According to DFT-r2SCAN, intermetallic CoAu₂Sn₄ (space group C2/m, no. 12) has a plasma frequency of 5.12 eV, a rms Fermi velocity of 7.23 ×10⁵ m/s, a resistivity times mean free path of 15.2 ×10⁻¹⁶ Ω m², a lowest plasma frequency of 4.11 eV, a highest plasma frequency of 6.34 eV and a resistivity times mean free path along best axis of 10.4 ×10⁻¹⁶ Ω m².
At the DFT-r2SCAN level, intermetallic Ni₁₂ZnGa₃ (space group P4/mmm, no. 123) shows a plasma frequency of 4.00 eV, a rms Fermi velocity of 3.58 ×10⁵ m/s, a resistivity times mean free path of 12.5 ×10⁻¹⁶ Ω m², a lowest plasma frequency of 3.46 eV, a highest plasma frequency of 4.25 eV and a resistivity times mean free path along best axis of 11.0 ×10⁻¹⁶ Ω m².
According to DFT-r2SCAN, MoNi2Si3 (space group Pmc21) has a plasma frequency of 3.50 eV, a rms Fermi velocity of 5.48 ×10⁵ m/s, a resistivity times mean free path of 23.1 ×10⁻¹⁶ Ω m², a lowest plasma frequency of 1.62 eV, a highest plasma frequency of 4.42 eV and a resistivity times mean free path along best axis of 15.6 ×10⁻¹⁶ Ω m².
According to DFT-r2SCAN, intermetallic HfNiPtAl (space group F4̄3m, no. 216) has a plasma frequency of 4.92 eV, a rms Fermi velocity of 4.95 ×10⁵ m/s and a resistivity times mean free path of 10.2 ×10⁻¹⁶ Ω m².
According to DFT-r2SCAN, intermetallic Y₂RhCu₃ (space group Fmmm, no. 69) has a plasma frequency of 4.04 eV, a rms Fermi velocity of 4.48 ×10⁵ m/s, a resistivity times mean free path of 14.9 ×10⁻¹⁶ Ω m², a lowest plasma frequency of 3.54 eV, a highest plasma frequency of 4.45 eV and a resistivity times mean free path along best axis of 12.5 ×10⁻¹⁶ Ω m².
According to DFT-r2SCAN, Y5Cu2 (space group C2/c) has a plasma frequency of 1.45 eV, a rms Fermi velocity of 1.62 ×10⁵ m/s, a resistivity times mean free path of 40.7 ×10⁻¹⁶ Ω m², a lowest plasma frequency of 1.18 eV, a highest plasma frequency of 1.78 eV and a resistivity times mean free path along best axis of 28.3 ×10⁻¹⁶ Ω m².
According to DFT-r2SCAN, intermetallic BaZnSn (space group P6₃/mmc, no. 194) has a plasma frequency of 1.56 eV, a rms Fermi velocity of 4.32 ×10⁵ m/s, a resistivity times mean free path of 98.4 ×10⁻¹⁶ Ω m², a lowest plasma frequency of 0.88 eV, a highest plasma frequency of 1.81 eV and a resistivity times mean free path along best axis of 78.5 ×10⁻¹⁶ Ω m².
According to r²SCAN+rVV10, La4Sb2AsSe (space group P2/m) has a plasma frequency of 3.17 eV, a rms Fermi velocity of 6.57 ×10⁵ m/s, a resistivity times mean free path of 32.4 ×10⁻¹⁶ Ω m², a lowest plasma frequency of 3.13 eV, a highest plasma frequency of 3.21 eV and a resistivity times mean free path along best axis of 31.5 ×10⁻¹⁶ Ω m².
At the DFT-r2SCAN level, intermetallic Mn₂Co₄Zn₃ (space group P3̄m1, no. 164) shows a plasma frequency of 5.36 eV, a rms Fermi velocity of 3.96 ×10⁵ m/s, a resistivity times mean free path of 9.53 ×10⁻¹⁶ Ω m², a lowest plasma frequency of 5.19 eV, a highest plasma frequency of 5.45 eV and a resistivity times mean free path along best axis of 8.53 ×10⁻¹⁶ Ω m².
According to DFT-r2SCAN, intermetallic SrNi₄Sn₂ (space group I4/mcm, no. 140) has a plasma frequency of 3.36 eV, a rms Fermi velocity of 3.32 ×10⁵ m/s, a resistivity times mean free path of 15.4 ×10⁻¹⁶ Ω m², a lowest plasma frequency of 3.12 eV, a highest plasma frequency of 3.79 eV and a resistivity times mean free path along best axis of 11.0 ×10⁻¹⁶ Ω m².
At the r²SCAN+rVV10 level, SrZr₄Se₈ (strontium zirconium selenide) (space group R3̄m, no. 166) shows a plasma frequency of 2.84 eV, a rms Fermi velocity of 4.90 ×10⁵ m/s, a resistivity times mean free path of 30.9 ×10⁻¹⁶ Ω m², a lowest plasma frequency of 0.94 eV, a highest plasma frequency of 3.41 eV and a resistivity times mean free path along best axis of 21.5 ×10⁻¹⁶ Ω m².
According to DFT-r2SCAN, MoNi9Zn2 (space group P4/mmm) has a plasma frequency of 2.48 eV, a rms Fermi velocity of 2.33 ×10⁵ m/s, a resistivity times mean free path of 21.9 ×10⁻¹⁶ Ω m², a lowest plasma frequency of 1.11 eV, a highest plasma frequency of 2.93 eV and a resistivity times mean free path along best axis of 15.3 ×10⁻¹⁶ Ω m².
At the DFT-r2SCAN level, intermetallic BaInGa (space group P4/nmm, no. 129) shows a plasma frequency of 2.66 eV, a rms Fermi velocity of 7.08 ×10⁵ m/s, a resistivity times mean free path of 52.8 ×10⁻¹⁶ Ω m², a lowest plasma frequency of 0.95 eV, a highest plasma frequency of 3.19 eV and a resistivity times mean free path along best axis of 37.7 ×10⁻¹⁶ Ω m².
According to DFT-r2SCAN, intermetallic Ca₂YPt₉ (space group R3̄m, no. 166) has a plasma frequency of 3.66 eV, a rms Fermi velocity of 4.13 ×10⁵ m/s, a resistivity times mean free path of 16.1 ×10⁻¹⁶ Ω m², a lowest plasma frequency of 2.86 eV, a highest plasma frequency of 4.01 eV and a resistivity times mean free path along best axis of 13.6 ×10⁻¹⁶ Ω m².
According to DFT-r2SCAN, Zr3Ru (space group Immm) has a plasma frequency of 4.23 eV, a rms Fermi velocity of 3.80 ×10⁵ m/s, a resistivity times mean free path of 11.3 ×10⁻¹⁶ Ω m², a lowest plasma frequency of 3.77 eV, a highest plasma frequency of 4.60 eV and a resistivity times mean free path along best axis of 9.56 ×10⁻¹⁶ Ω m².
At the DFT-r2SCAN level, intermetallic Y₄IrAu₃ (space group P4/mmm, no. 123) shows a plasma frequency of 5.40 eV, a rms Fermi velocity of 6.54 ×10⁵ m/s, a resistivity times mean free path of 11.8 ×10⁻¹⁶ Ω m², a lowest plasma frequency of 5.23 eV, a highest plasma frequency of 5.48 eV and a resistivity times mean free path along best axis of 11.1 ×10⁻¹⁶ Ω m².